## perovskite cell of 8 BaTiO3 units with co-substitution of 4 Ba by Sr and 4 Ti by Hf, one SQS supercell relaxed to zero stress, P1 symmetry
DFT (PBEsol) results
remark: not checked against measurements
lowest zone-center optical phonon (40-atom cell, no LO-TO splitting): 64 cm-1
highest zone-center optical phonon (40-atom cell, no LO-TO splitting): 845 cm-1

## a free-standing (-111) film of 6 cation layers cut from monoclinic (P21/c) Hf0.5Zr0.5O2, Hf and Zr in alternate planes, with 2 H2O taken up on each face, doped with 2 Y for Hf and 1 O vacancy per 44 Å² cell, dopants in the outermost cation layer at the face with the higher vacuum level before doping
LDA on r2SCAN+rVV10 geometries results
remark: not checked against measurements; sensitive to the arrangement of H
change on doping in the vacuum-level step (face with the higher vacuum level before doping minus face with the lower vacuum level before doping): -1.44 eV

## Ru in P63/mmc, free-standing 0.68 nm thick (11-20) film, 5 atomic layers, with 5 H atoms/nm² adsorbed in an ordered layer on the top face
PBEsol on rescaled r2SCAN geometries results
remark: functionals differ widely on its moments
largest atomic magnetic moment: 0.08 μB
lowest atomic magnetic moment (negative if opposed to the largest): -0.06 μB
net sum of the atomic magnetic moments (per 11-atom cell): 0.04 μB

## rhenium ad-atom on a single freestanding sheet of 2H-phase WSe2
r2SCAN+rVV10 + SOC results
remark: the same atoms are lower as another defect; such values missed their lab check
transition level above valence band (+1/0): 0.07 eV
transition level below conduction band (+1/0): 1.34 eV
transition level relative to the vacuum level (+1/0): -5.02 eV
transition level above valence band (0/-1): 0.85 eV
transition level below conduction band (0/-1): 0.56 eV
transition level relative to the vacuum level (0/-1): -4.24 eV

## SiHCl2 adsorbed on Si-terminated Mo3Si(110) precovered with 7.4 Br per nm², 1.35 nm² cell
rev-vdW-DF2 results
remark: this method missed its lab check on clean surfaces; an adsorbed state may be short-lived
formation energy (against HCl(g), SiH4(g) and H2(g)): -0.85 eV
change in adsorption energy from the clean surface (positive if weaker): 2.01 eV

## indium aluminum phosphide InAlP2 in P-4m2, substitutional H impurity at the P site
hybrid DFT (HSE06) results
remark: a charge may not be stable
transition level above valence band (-1/-2): 1.99 eV
transition level below conduction band (-1/-2): 0.27 eV

## nitrogen incorporated in place of oxygen in an amorphous In-Zn-O network (In-to-Zn ratio of 5 to 1), O site, pre-defect bonds to In of 2.04/2.07/2.11 Å, EF = EC, vs. ½N2 and ½O2
hybrid DFT (HSE06) results
remark: a learned potential made the glass; not checked against measurements, and a related check on crystals missed; one site in one model; includes a lasting rearrangement of the glass
formation energy (charge -1): 4.81 eV

## diamond (C), substitutional Si dopant complexed with a single vacancy, total magnetization (μB): 1 for q = -1, 0 for q = -2
HISS results
remark: such values missed their lab check
relaxation energy (charge -1, from the geometry of charge -2): 0.12 eV
Huang Rhys factor (charge -1, from the geometry of charge -2): 2.2
effective phonon energy (charge -1, along the -1/-2 configuration coordinate): 53 meV
relaxation energy (charge -2, from the geometry of charge -1): 0.34 eV
Huang Rhys factor (charge -2, from the geometry of charge -1): 4.0
effective phonon energy (charge -2, along the -1/-2 configuration coordinate): 84 meV